Calculated properties

crystal & case & theory & remark & result \\
\hline
Nb(110) surface, no adsorbates or surface termination groups & reaction WF6 → WF5* + F* (dissociative adsorption), slab model with a 1.23 nm² lateral cell & rev-vdW-DF2//r²SCAN+rVV10 & not checked against measurements & reaction energy (from the separated reactants to the product, at the best site found) -4.03 eV \\
mono-H-terminated Si(100)-(2×1) (one H bonded to each dimer atom) & etch step F(g) → F (on its neighbour Si), with the surface's Si-Si parted (the first reaction of F• near the Si-Si back bond of (*Si)2(*SiH)SiF), periodic surface cell, 1.18 nm² in area & HSE06-D3(BJ)//r²SCAN+rVV10 & not checked against measurements; its electronic state is in doubt & reaction energy (from the separated reactants to the product) -3.16 eV \\
Al(CH$_3$)$_2$ClF(ads) → Al(CH$_3$)$_2$Cl(ads) + F(ads) on Al-terminated D023-ZrAl$_3$(110) & - & r²SCAN+rVV10//rev-vdW-DF2 & this method puts whole depositions too far uphill & reaction energy (each species adsorbed separately) 0.07 eV \\
reaction AlCl3* + NiCl2* → AlCl4* + NiCl* on the Al-terminated NiAl(100) surface & - & optB88-vdW//rev-vdW-DF2 & this method puts whole depositions too far uphill & reaction energy (each species adsorbed separately) 0.25 eV \\
fluorinated wurtzite ZnO(10$\bar{1}$0) with 11.9 F/nm² & ligand transfer F* + B(NMe2)3 → NMe2* + BF(NMe2)2, which hands NMe2 to a top Zn atom (originally bonded to 4 F and 1 O), periodic surface cell, 1.34 nm² in area & RPBE//r²SCAN+rVV10 & not checked against measurements; the surface is metastable, as it has a lower form & reaction energy (from the separated reactants to the separated products, in the surface's lowest form found) -0.06 eV \\
chlorinated monoclinic HfO$_2$($\bar{1}$11) surface at a Cl coverage of 9.2 nm⁻² & ligand transfer Cl* + Zn(CH3)2 → CH3* + ZnCl(CH3), which hands CH3 to a top Hf atom (originally bonded to 4 O and 3 Cl), periodic surface cell, 1.31 nm² in area & HSE06-D3(BJ)//r²SCAN+rVV10 & not checked against measurements; a far lower form of the product probably exists; includes the strain of a crowded layer & reaction energy (from the separated reactants to the adsorbed products, before desorption) 0.38 eV \\
Al(CH$_3$)$_2$Cl* → Al(CH$_3$)$_2$* + Cl*, Al/Cu-terminated θ-CuAl$_2$(101) & - & optB88-vdW//rev-vdW-DF2 & this method puts whole depositions too far uphill & reaction energy (each species adsorbed separately) 0.13 eV \\
scission of surface-bound W(CH$_3$)(CH) into surface-bound W(CH) and CH$_3$ on W(110) & - & rev-vdW-DF2 & this method puts whole depositions too far uphill & reaction energy (each species adsorbed separately) 0.14 eV \\
fluorinated beta-Ga$_2$O$_3$(010), 11.6 F/nm² & ligand transfer F* + SiF3Cl → Cl* + SiF4, which hands Cl to a top Ga atom (originally bonded to 3 F and 2 O), periodic surface cell, 1.37 nm² in area & rev-vdW-DF2//r²SCAN+rVV10 & not checked against measurements; the ligand ends on another atom; the surface is metastable, as it has a lower form & reaction energy (from the most strongly bound state found to the separated products) 0.34 eV \\
scission of surface-bound SiCl(CH$_3$)$_3$ into surface-bound SiCl(CH$_3$)$_2$ and CH$_3$ on Ni(111) & - & RPBE//rev-vdW-DF2 & not checked against measurements & reaction energy (each species adsorbed separately) 0.09 eV \\
hydrogen loss from adsorbed CH$_3$CH$_2$I (CH$_3$CH$_2$I* → CH$_2$CH$_2$I* + H*) on the Ir(111) slab carrying 1.9 preadsorbed C5H4Me groups per nm² & slab area 1.61 × 10⁻¹⁴ cm² per cell & optB88-vdW//rev-vdW-DF2 & not checked against measurements & reaction energy (each species adsorbed separately) 0.05 eV \\
HCOOH* dissociation into HCO* and OH* on F-precovered Rh(111) (9.9 F/nm²) & slab area 1.01 × 10⁻¹⁴ cm² per cell & r²SCAN+rVV10//rev-vdW-DF2 & not checked against measurements; the slab's lower magnetic state isn't used & reaction energy (each species adsorbed separately) 0.95 eV \\
hydrogen-passivated (2×1) reconstruction of the germanium (001) surface, outside the reaction site & reaction Si2H5* + H* → SiH2* + SiH4(g) (elimination from an adsorbed fragment; the group's SiH3 leaves with the other site's H, and its Si atom bonds to that site) at the two atoms of one dimer (Ge-Si2H5 and Ge-H), slab model with a 2.56 nm² lateral cell & HSE06-D3(BJ)//r²SCAN+rVV10 & not checked against measurements & reaction energy (to the separated products) 1.33 eV; reaction energy (to the adsorbed products, before desorption) 0.97 eV; desorption energy of the gaseous product 0.36 eV \\
CH$_3$CH(CH$_3$)NCCH$_3$* → CH$_3$C(CH$_3$)NCCH$_3$* + H* on the Al-terminated Ni$_2$Al$_3$(10$\bar{1}$1) surface & - & optB88-vdW//rev-vdW-DF2 & not checked against measurements & reaction energy (each species adsorbed separately) 0.35 eV \\
step NH$_3$* + F* → NH$_2$* + HF* on Ru(0001) with a preadsorbed F coverage of 11.8 nm⁻² & slab area 1.02 × 10⁻¹⁴ cm² per cell & optB88-vdW//rev-vdW-DF2 & not checked against measurements; an adsorbed state may be short-lived & reaction energy (each species adsorbed separately) 0.64 eV \\
H$_2$* → 2 H* on the (110) facet of RhAl, Al/Rh-terminated and precovered with 6.9 Cl per nm² & slab area 1.01 × 10⁻¹⁴ cm² per cell & optB88-vdW//rev-vdW-DF2 & not checked against measurements & reaction energy (each species adsorbed separately) -0.22 eV \\
low-density SiO$_2$ glass & reaction Si-O + H2 → Si-H + H-O of one molecule with one Si-O bond, for one representative 1.62 Å Si–O bond, attacked Si coordinated by 4 O, leaving O by 2 Si, Si–O–Si angle 129° & rev-vdW-DF2 on r²SCAN+rVV10 geometries & the same calculation in r2SCAN+rVV10 missed its lab check on reaction energies; the glass is a bond-switching model & reaction energy (from the free gas and the empty glass, negative if favourable) 1.55 eV \\
Si$_2$N$_2$O (amorphous) & reaction Si-N + H2S → Si-SH + H-N of one molecule with one Si-N bond, N bound to 3 Si is displaced from Si with 3 N and 1 O ligands, at a single representative 1.69 Å bond forming Si–N–Si angles of 121° and 139° & rev-vdW-DF2 on r²SCAN+rVV10 geometries & the same calculation in r2SCAN+rVV10 missed its lab check on reaction energies; a learned potential made the glass; other bonds change too; the attacked bond doesn't fully break & reaction energy (from the free gas and the empty glass, negative if favourable) 1.81 eV \\
Si$_{40}$O$_{40}$N$_{18}$C$_{10}$H$_{14}$ model of amorphous SiOCN with 11 at.% hydrogen & reaction Si-O + CH3OH → Si-OCH3 + H-O of one molecule with one Si-O bond, one bond selected for low E$_{TS}$, r = 1.63 Å, CN(attacked Si) = 4 O, CN(leaving O) = 2 Si, θ(Si–O–Si) = 156° & rev-vdW-DF2 on r²SCAN+rVV10 geometries & the same calculation in r2SCAN+rVV10 missed its lab check on reaction energies; the glass is a bond-switching model & reaction energy (from the free gas and the empty glass, negative if favourable) -0.71 eV \\
fluorinated α-Al2O3(0001), with 15.3 F per nm² & ligand transfer F* + BI3 → I* + BFI2, which hands I to a top Al atom (originally bonded to 3 O and 3 F), 1.37 nm² cell & RPBE//r²SCAN+rVV10 & not checked against measurements; a surface atom is also pulled from its site & reaction energy (from the separated reactants to the adsorbed products, before desorption) 1.70 eV \\
SiH$_3$Cl* dissociation to SiH$_2$Cl* + H* on the (100) face of Ni-terminated δ-Ni$_2$Si, axes chosen so that b < a < c, carrying 5.7 Cl per nm² & slab area 1.05 × 10⁻¹⁴ cm² per cell & RPBE//rev-vdW-DF2 & not checked against measurements; the layer rearranges into a higher form than its reference, and a lower one may exist & reaction energy (each species adsorbed separately) -0.08 eV \\
the reaction SiH3CH3* → CH3* + SiH3* on Co/Si-terminated CoSi(100) precovered with 0.6 iPr-dad per nm² & 1.56 nm² cell, iPr-dad: 1,4-diisopropyl-1,4-diazabutadiene & r²SCAN+rVV10//rev-vdW-DF2 & not checked against measurements; the energy of spin polarization is rev-vdW-DF2's; an adsorbed state may be short-lived; it may split as it lands; the slab's lower magnetic state isn't used & reaction energy (each species adsorbed separately) -0.37 eV \\
NH$_2$* → NH* + H* step on a η2-CuAl(001) slab with Al/Cu termination, Miller indices referred to axes b < c < a & - & RPBE//rev-vdW-DF2 & not checked against measurements & reaction energy (each species adsorbed separately) 0.77 eV \\
Hf$_2$Si$_2$O$_5$N$_2$ (amorphous) & reaction Hf-N + HCl → Hf-Cl + H-N of one molecule with one Hf-N bond, at one 2.01 Å Hf–N bond selected for a low transition-state energy, attacked Hf coordinated by 3 O and 2 N, leaving N by 4 Hf at 96°, 103° and 151° to that bond & r²SCAN+rVV10 & this method missed its lab check on reaction energies; a learned potential made the glass; other bonds change too; the search is unsure in glasses with a metal; the molecule falls apart with no barrier; the attacked bond doesn't fully break & reaction energy (from the free gas and the empty glass, negative if favourable) -1.24 eV \\